formula, system, theory, remark, binding energy (positive if bound) relative to interstitial H 8.1 Å into the GaAs (Fermi level at the VBM of GaAs) [eV], binding energy (positive if bound) relative to interstitial H 8.1 Å into the GaAs (Fermi level at mid-gap of GaAs) [eV], binding energy (positive if bound) relative to interstitial H 8.1 Å into the GaAs (Fermi level at the CBM of GaAs) [eV]
As vacancy with added H near the interface of Al2O3 on GaAs(001) terminated by Ga, "1.7 Å from interface 1 into the GaAs, whose upper (001) face is cation-terminated and abuts Al2O3", DFT-r2SCAN, one site in one model; includes a wider rearrangement of the stack; the passivant doesn't stay bonded at the defect; its depth differs with its charge; not checked against measurements, 1.30, 1.96, 1.91